Simulation summary

Within r²SCAN and HSE06, FeLa6S14Sn2 [P3] (remark: signs depend on the cell's orientation) is found to have a piezoelectric matrix element d11 (strain-charge form) of 0.3 pC/N, a piezoelectric matrix element d14 (strain-charge form) of -0.7 pC/N, a piezoelectric matrix element d15 (strain-charge form) of 3.0 pC/N, a piezoelectric matrix element d22 (strain-charge form) of 0.8 pC/N, a piezoelectric matrix element d31 (strain-charge form) of 21.2 pC/N and a piezoelectric matrix element d33 (strain-charge form) of -49.1 pC/N.
Mg2O7PV [Cm] was studied in r²SCAN (remark: signs depend on the cell's orientation), where its piezoelectric matrix element d31 (strain-charge form) equals -5.4 pC/N, its piezoelectric matrix element d32 (strain-charge form) equals 0.1 pC/N, its piezoelectric matrix element d33 (strain-charge form) equals 3.2 pC/N and its piezoelectric matrix element d35 (strain-charge form) equals 5.7 pC/N.
Be2Se3Zn [Cc] was studied in r²SCAN (remark: signs depend on the cell's orientation), where its piezoelectric matrix element d11 (strain-charge form) equals -1.0 pC/N, its piezoelectric matrix element d12 (strain-charge form) equals 0.9 pC/N, its piezoelectric matrix element d13 (strain-charge form) equals 0.0 pC/N, its piezoelectric matrix element d15 (strain-charge form) equals -1.4 pC/N, its piezoelectric matrix element d24 (strain-charge form) equals -1.3 pC/N and its piezoelectric matrix element d26 (strain-charge form) equals 1.8 pC/N.
Cd2MgO3 [Cc] was studied in r²SCAN (remark: signs depend on the cell's orientation), where its piezoelectric matrix element d31 (strain-charge form) equals -5.5 pC/N, its piezoelectric matrix element d32 (strain-charge form) equals -5.8 pC/N, its piezoelectric matrix element d33 (strain-charge form) equals 11.9 pC/N and its piezoelectric matrix element d35 (strain-charge form) equals 2.1 pC/N.
AgZn3(CO3)4 [C2] was studied in r²SCAN and HSE06 (remark: signs depend on the cell's orientation), where its piezoelectric matrix element d34 (strain-charge form) equals 5.1 pC/N and its piezoelectric matrix element d36 (strain-charge form) equals -1.2 pC/N.
Ag4HgS7Si2 [Cc] was studied in r²SCAN (remark: signs depend on the cell's orientation), where its piezoelectric matrix element d11 (strain-charge form) equals -1.7 pC/N, its piezoelectric matrix element d12 (strain-charge form) equals -5.8 pC/N, its piezoelectric matrix element d13 (strain-charge form) equals 5.4 pC/N, its piezoelectric matrix element d15 (strain-charge form) equals 11.8 pC/N, its piezoelectric matrix element d24 (strain-charge form) equals -17.0 pC/N and its piezoelectric matrix element d26 (strain-charge form) equals -31.8 pC/N.
Within r²SCAN, N3VZn2 [Cmc21] (remark: signs depend on the cell's orientation) is found to have a piezoelectric matrix element d15 (strain-charge form) of -2.4 pC/N, a piezoelectric matrix element d24 (strain-charge form) of -2.6 pC/N, a piezoelectric matrix element d31 (strain-charge form) of -1.8 pC/N, a piezoelectric matrix element d32 (strain-charge form) of -2.7 pC/N and a piezoelectric matrix element d33 (strain-charge form) of 3.7 pC/N.
Within r²SCAN+rVV10 and r²SCAN, ordered Cd0.5Zn0.5Se [P-4m2] (remark: signs depend on the cell's orientation) is found to have a piezoelectric matrix element d15 (strain-charge form) of -6.1 pC/N and a piezoelectric matrix element d31 (strain-charge form) of -2.0 pC/N.